First-principles data

Q: What does r2SCAN on HSE06 geometries give for the (Cu_Zn + Mg_Zn) complex in wurtzite zinc(II) oxide in P6_3mc (charge 0, spin 1/2, about C1 symmetry, nucleus: Zn with 4 O at 1.96 to 1.99 Å, 3.17 Å from the atom with the most spin) (remark: the isotropic part lacks core polarization)?
A: The a_iso(⁶⁷Zn) is -3.33 MHz and the axial hyperfine parameter b(⁶⁷Zn) (where A∥ = a + 2b) is -0.34 MHz.